First-principles data

Task: estimate the RPBE//rev-vdW-DF2 result for the step in which adsorbed Mo(CH2CHCHCH2) and adsorbed O react to give adsorbed Mo(CH2CHCCH2) and adsorbed OH on Mo(110).
Answer: activation barrier with respect to the separately adsorbed reactants 1.77 eV

Task: estimate the optB88-vdW//rev-vdW-DF2 result for the reaction Ru(C2H5)* + O* → Ru(CH3CH)* + OH* on Ru(10-11) (remark: the same calculation in rev-vdW-DF2 missed its lab check; the barrier may be too low, as DFT didn't follow the whole path).
Answer: activation barrier with respect to the separately adsorbed reactants 1.53 eV

Task: estimate the rev-vdW-DF2 result for the adsorbate reaction HI* + Cl* ⟶ HCl* + I* on the (111) surface of rhodium (remark: this method missed its lab check).
Answer: activation barrier with respect to the separately adsorbed reactants 0.05 eV

Q: What does optB88-vdW//rev-vdW-DF2 give for the step in which adsorbed CHCHCHCHCH and adsorbed O react to give adsorbed CHCHCHCHC and adsorbed OH on Ir(111) (remark: the same calculation in rev-vdW-DF2 missed its lab check)?
A: The activation barrier with respect to the separately adsorbed reactants is 1.46 eV.